DFT results

HSE06 gives PtTaTiW (No. 216) a ΔHf of -0.42 eV per atom.
SevenNet-l3i5 (machine-learned potential) predicts that C₃TaTi₂ (No. 187) has a ΔHf of -0.30 eV per atom.
SCAN+rVV10 gives Al₅As₃P₂ (No. 8) (remark: doubtful: it includes the strain energy of another functional's geometry) a ΔHf of -0.64 eV per atom.
PBEsol predicts that Pd5SiP (P4/mmm) has a ΔHf of -0.53 eV per atom.
PBEsol predicts that AlB₄P₄Sb (No. 82) has a ΔHf of -0.19 eV per atom.
r2SCAN predicts that AuCMo₂ (No. 160) has a ΔHf of 0.01 eV per atom.
MS-PBEl gives GaNbO4 (C2/m) (remark: doubtful: it includes the strain energy of another functional's geometry) a ΔHf of -2.30 eV per atom.
LDA gives MoS₄Zr (No. 160) (remark: doubtful: it includes the strain energy of another functional's geometry) a ΔHf of -1.20 eV per atom.
PBEsol predicts that FrAgCuPo2 (I-4m2) has a ΔHf of -0.18 eV per atom.
LDA gives CuNi₂Zn₄ (No. 139) a ΔHf of -0.16 eV per atom.
LDA predicts that HgI₄Mg₂ (No. 166) has a ΔHf of -1.18 eV per atom.
LDA gives AuCuPt₂ (No. 123) a ΔHf of -0.01 eV per atom.